First-principles data

r2SCAN+SOC gives conduction electrons in PtCs2F6 (P-3m1, No. 164) (remark: The electrons are so heavy that they may hop rather than move in bands, which the calculation assumes) a S at carrier concentration 1e+18 cm⁻³ and T = 300 K of -756 μV K⁻¹, a S at carrier concentration 1e+19 cm⁻³ and T = 300 K of -557 μV K⁻¹, a S at carrier concentration 1e+20 cm⁻³ and T = 300 K of -359 μV K⁻¹ and a S at carrier concentration 1e+21 cm⁻³ and T = 300 K of -165 μV K⁻¹.
r2SCAN+SOC predicts that holes in the valence band of alpha-BeI2 (Ibam, No. 72) has a S at carrier concentration 1e+18 cm⁻³ and T = 300 K of 487 μV K⁻¹, a S at carrier concentration 1e+19 cm⁻³ and T = 300 K of 294 μV K⁻¹, a S at carrier concentration 1e+20 cm⁻³ and T = 300 K of 139 μV K⁻¹ and a S at carrier concentration 1e+21 cm⁻³ and T = 300 K of 72 μV K⁻¹.
r2SCAN+SOC predicts that electrons in beta-MoGe2 (I4/mmm) (remark: The undoped crystal's own electrons and holes change the coefficient by 10 μV/K or more up to 10²¹ per cm³ at 300 K, up to 10²¹ at 600 K and up to 10²¹ at 900 K, and the second set's often at heavier doping and lower temperature too. Those values hang on the overlap, and on giving electrons and holes the same relaxation time. HSE06 gives these bands no gap) has a S at carrier concentration 1e+18 cm⁻³ and T = 300 K of -13 μV K⁻¹, a S at carrier concentration 1e+19 cm⁻³ and T = 300 K of -14 μV K⁻¹, a S at carrier concentration 1e+20 cm⁻³ and T = 300 K of -16 μV K⁻¹ and a S at carrier concentration 1e+21 cm⁻³ and T = 300 K of -33 μV K⁻¹.
r2SCAN+SOC gives holes in the valence band of K2SiP2 (Ibam, No. 72) a S at carrier concentration 1e+18 cm⁻³ and T = 300 K of 573 μV K⁻¹, a S at carrier concentration 1e+19 cm⁻³ and T = 300 K of 376 μV K⁻¹, a S at carrier concentration 1e+20 cm⁻³ and T = 300 K of 194 μV K⁻¹ and a S at carrier concentration 1e+21 cm⁻³ and T = 300 K of 62 μV K⁻¹.